Computed values

Within HSE06, orthorhombic CaZnMg$_2$O$_4$ [#25] (remark: doubtful: it includes the strain energy of another functional's geometry) is found to have an energy relative to the composition-weighted average of CaMgO$_2$ and ZnMgO$_2$ in their Pmmn forms of 30.68 meV/atom.